First-principles data

HISS predicts that chalcopyrite cadmium germanium diarsenide has an atomic volume of 24.8 Å3/atom. GGA-PBEsol predicts that Rh2NiInB (P4/mmm, No. 123) has an arithmetic mean of the Voigt and Reuss shear moduli of 91.06 GPa, a polycrystalline Young's modulus (Hill) of 238.7 GPa, a C11 of 401.9 GPa, a C12 of 128.4 GPa, a C13 of 119.6 GPa and a C33 of 356.2 GPa.